{"compound": "Mg3ZnGe4Te12", "space_group": "Pm", "method": "PET-OMAD-S (machine-learned potential)", "remark": "doubtful: the cell and its end members may not have kept one structure", "mixing energy relative to MgGeTe₃ and ZnGeTe₃ in the Pm structure [meV/atom]": 4.483}